First-principles data

Crystal & System & Functional & Remark & Result \\
\hline
clean W(110) & reaction [C4H10O3P]H* + Mo(NtBu)2(NMe2)2 → [C4H10O3P]Mo(NtBu)2(NMe2)* + HNMe2 (Mo(NtBu)2(NMe2)2 = bis(tert-butylimido)bis(dimethylamido)molybdenum) at a full inhibitor layer of butylphosphonic acid (bound by BuPO3H2 → PC4H10O3* + ½ H2; 5.4 per nm²), surface cell area 1.48 nm², p = 10 Pa & transition-state theory on optB88-vdW//r²SCAN+rVV10 & not checked against measurements; from a constrained structure, not a true saddle; with estimated vibrations & Arrhenius activation energy for reaction from the adsorbed state (250 °C) 5.53 eV; common logarithm of the forward reaction rate coefficient (per second, from the adsorbed state) at 250 °C -44.0; log10 of the reaction probability at 250 °C -55.4 \\
clean Ru(0001) & reaction Hf(OtBu)4 → C16H35HfO4* + H* (by C-H scission; Hf(OtBu)4 = tetrakis(tert-butoxo)hafnium) at a full inhibitor layer of butylphosphonic acid (bound by BuPO3H2 → PC4H10O3* + ½ H2; 5.7 per nm²), less one molecule per cell,, surface cell area 1.57 nm², p = 10 Pa & transition-state theory on rev-vdW-DF2//r²SCAN+rVV10 & not checked against measurements; from a constrained structure, not a true saddle; the reference layer relaxed to a lower form; with estimated vibrations & Arrhenius activation energy for reaction from the adsorbed state (250 °C) 4.19 eV; common logarithm of the forward reaction rate coefficient (per second, from the adsorbed state) at 250 °C -29.0; log10 of the reaction probability at 250 °C -43.6 \\
amorphous Si3N4 with 4.3 NH2 and 4.3 NH per nm² & reaction N-H* + Ru(EtCp)(NC4H4) → N-Ru(EtCp)* + pyrrole (Ru(EtCp)(NC4H4) = (ethylcyclopentadienyl)(pyrrolyl)ruthenium) at a full inhibitor layer of acetylacetone (enol) (bound by Hacac + NH2* → C5H7O2* + NH3; 3.4 per nm²), less one molecule per cell,, 1.16 nm² cell, gas at 10 Pa & transition-state theory on ωB97M-V//r²SCAN+rVV10 & not checked against measurements; its edge-sharing tetrahedra may be unusually reactive; one patch of a glass that a learned potential made; the slab has a lower form; with estimated vibrations & Arrhenius activation energy for reaction from the adsorbed state (250 °C) 2.74 eV; common logarithm of the forward reaction rate coefficient (per second, from the adsorbed state) at 250 °C -14.1; log10(k_rev/s⁻¹) at 250 °C 8.8; Arrhenius-form activation energy for release of the gaseous product from the surface at 250 °C 0.71 eV; log10 k in s⁻¹ for the product desorption step at 250 °C 11.8; log10 of the reaction probability at 250 °C -23.5 \\
pristine (100) surface of TiN & reaction [C4H9O3P]H* + Mo(NtBu)2(NMe2)2 → [C4H9O3P]Mo(NtBu)2(NMe2)* + HNMe2 (Mo(NtBu)2(NMe2)2 = bis(tert-butylimido)bis(dimethylamido)molybdenum) at a full inhibitor layer of butylphosphonic acid (bound by BuPO3H2 → PC4H10O3* + ½ H2; 5.6 per nm²), less one molecule per cell,, surface cell area 1.78 nm², p = 10 Pa & transition-state theory on rev-vdW-DF2//r²SCAN+rVV10 & not checked against measurements; from a constrained structure, not a true saddle; with estimated vibrations & Arrhenius activation energy for reaction from the adsorbed state (250 °C) 4.75 eV; common logarithm of the forward reaction rate coefficient (per second, from the adsorbed state) at 250 °C -37.1; log10 of the reaction probability at 250 °C -51.7 \\
a-Al2O3 with a surface OH coverage of 7.2 per nm² & reaction O-H* + WF6 → O-WF5* + HF at a full inhibitor layer of bis(dimethylamino)dimethylsilane (bound by SiMe2(NMe2)2 + H* → SiC4H12N* + C2H7N; 1.8 per nm²), less one molecule per cell,, surface cell area 1.11 nm², p = 10 Pa & transition-state theory on r²SCAN+rVV10 & not checked against measurements; one patch of a glass that a learned potential made; the slab has a lower form; with estimated vibrations & Arrhenius activation energy for reaction from the adsorbed state (400 °C) 0.76 eV; log10(ν / s⁻¹) of the reaction out of the adsorbed state at 400 °C 13.3; common logarithm of the forward reaction rate coefficient (per second, from the adsorbed state) at 400 °C 7.6; log10 of the reaction probability at 400 °C -2.4 \\
dried amorphous SiO2, with strained, exposed Si and 1.4 free OH per nm² & reaction SiMe3(NMe2) → SiMe3* + NMe2* (opening one of the surface's Si-O bonds; SiMe3(NMe2) = (dimethylamino)trimethylsilane), 1.45 nm² cell, gas at 10 Pa & transition-state theory on optB88-vdW//r²SCAN+rVV10 & r2SCAN+rVV10 missed its lab check on sticking probabilities; a lower path may exist; an unconfirmed saddle; one patch of a glass that a learned potential made; the slab has a lower form; with estimated vibrations & Arrhenius activation energy for reaction from the adsorbed state (250 °C) 0.94 eV; common logarithm of the forward reaction rate coefficient (per second, from the adsorbed state) at 250 °C 5.7; log10(k_rev/s⁻¹) at 250 °C -11.9; log10 of the reaction probability at 250 °C 0.0 \\
clean Mo(110) & reaction MoO2Cl2 → MoO2Cl* + Cl* at a full inhibitor layer of C6H6 (bound by C6H6 → C6H5* + ½ H2; 2.6 per nm²), surface cell area 1.54 nm², p = 10 Pa & transition-state theory on rev-vdW-DF2//r²SCAN+rVV10 & not checked against measurements; from a constrained structure, not a true saddle; the inhibitors move aside, over an unknown barrier; the rate leaves out the wait in a deeper state, so may be far too fast; the top may be a constrained point on the way into the layer; with estimated vibrations & Arrhenius activation energy for reaction from the adsorbed state (400 °C) 0.73 eV; common logarithm of the forward reaction rate coefficient (per second, from the adsorbed state) at 400 °C 8.1; log10(k_rev/s⁻¹) at 400 °C -1.3; log10 of the reaction probability at 400 °C -0.9 \\
a-Ta2O5 with a surface OH coverage of 4.7 per nm² & reaction [C6H5N]H* + Ru(EtCp)2 → [C6H5N]Ru(EtCp)* + EtCpH (Ru(EtCp)2 = bis(ethylcyclopentadienyl)ruthenium) at a full inhibitor layer of aniline (bound by aniline + OH* → C6H6N* + H2O; 3.9 per nm²), surface cell area 1.27 nm², p = 10 Pa & transition-state theory on optB88-vdW//r²SCAN+rVV10 & not checked against measurements; a higher saddle may lie on the way; a spectator ligand has slipped on or left its metal; an unconfirmed saddle; one patch of a glass that a learned potential made; the slab has a lower form; with estimated vibrations & Arrhenius activation energy for reaction from the adsorbed state (250 °C) 3.68 eV; common logarithm of the forward reaction rate coefficient (per second, from the adsorbed state) at 250 °C -23.4; log10(k_rev/s⁻¹) at 250 °C 7.0; log10 of the reaction probability at 250 °C -33.4 \\
Si(100)-(2×1), with one NH2 and one H on each dimer, and every NH2 on the same side of the row & reaction NH2* + BuSH → SBu* + NH3 (BuSH = butanethiol), 1.18 nm² cell, gas at 10 Pa & transition-state theory on optB88-vdW//r²SCAN+rVV10 & r2SCAN+rVV10 missed its lab check on sticking probabilities & Arrhenius activation energy for reaction from the adsorbed state (250 °C) 0.57 eV; common logarithm of the forward reaction rate coefficient (per second, from the adsorbed state) at 250 °C 4.7; log10(k_rev/s⁻¹) at 250 °C 4.7; log10 of the reaction probability at 250 °C -6.5 \\
Cu(100), with half a layer of Cl in fourfold hollows (c(2×2)) & reaction Cl* + H2 → H* + HCl, surface cell area 1.01 nm², p = 10 Pa & transition-state theory on optB88-vdW//r²SCAN+rVV10 & r2SCAN+rVV10 missed its lab check on barriers & Arrhenius activation energy for reaction from the adsorbed state (250 °C) 1.34 eV; common logarithm of the forward reaction rate coefficient (per second, from the adsorbed state) at 250 °C -3.9; log10(k_rev/s⁻¹) at 250 °C 4.6; log10 of the reaction probability at 250 °C -15.6 \\
a-HfO2 with a surface OH coverage of 6.7 per nm² & reaction O-[C5H13O2Si]* + Hf(OtBu)4 → O-Hf(OtBu)3* + [C5H13O2Si]OtBu* (Hf(OtBu)4 = tetrakis(tert-butoxo)hafnium) at a full inhibitor layer of trimethoxy(propyl)silane (bound by Si(nPr)(OMe)3 + H* → SiC5H13O2* + CH4O; 2.5 per nm²), surface cell area 1.19 nm², p = 10 Pa & transition-state theory on HSE06-D3(BJ)//r²SCAN+rVV10 & not checked against measurements; a higher saddle may lie on the way; an unconfirmed saddle; crowded by its periodic images; one patch of a glass that a learned potential made; with estimated vibrations & Arrhenius activation energy for reaction from the adsorbed state (250 °C) 3.35 eV; common logarithm of the forward reaction rate coefficient (per second, from the adsorbed state) at 250 °C -23.5; log₁₀ of the forward reaction rate per surface site (s⁻¹) at 250 °C, back reaction ignored -32.3 \\